Simulation summary

crystal & system & functional & remark & result \\
\hline
gaseous MnCl(CO)2 & name: dicarbonylchloromanganese & binary-encounter-Bethe (BEB) theory on G0W0 levels//ωB97X-D3(BJ) & not checked against measurements & Maxwellian EII rate coefficient at kT_e = 2 eV 5e-16 m³/s; Maxwellian EII rate coefficient at kT_e = 3 eV 3.2e-15 m³/s; Maxwellian EII rate coefficient at kT_e = 5 eV 1.8e-14 m³/s; Maxwellian EII rate coefficient at kT_e = 10 eV 8.9e-14 m³/s \\
gaseous RhHF2 & name: difluorohydridorhodium & binary-encounter-Bethe (BEB) theory on G0W0 levels//ωB97X-D3(BJ) & not checked against measurements & Maxwellian EII rate coefficient at kT_e = 2 eV 8.4e-17 m³/s; Maxwellian EII rate coefficient at kT_e = 3 eV 9.1e-16 m³/s; Maxwellian EII rate coefficient at kT_e = 5 eV 7.4e-15 m³/s; Maxwellian EII rate coefficient at kT_e = 10 eV 4.5e-14 m³/s \\
gaseous MnI(CO)3 & name: tricarbonyliodomanganese & binary-encounter-Bethe (BEB) theory on Hartree-Fock orbitals with an ωB97M-V threshold & not checked against measurements; its ionization threshold is unsure; a ground state's spin is unsure & Maxwellian EII rate coefficient at kT_e = 2 eV 6.4e-16 m³/s \\